Calculated properties

* TiAu4 [C2/m], Mo substituting for Ti, 1 in 6: DFT-r2SCAN density of states within about 0.4 eV of the Fermi level 0.506 states/eV per atom, spin polarisation near the Fermi level 22.35 %, net spin moment of the cell 3.335 μB, largest spin moment on one atom 2.219 μB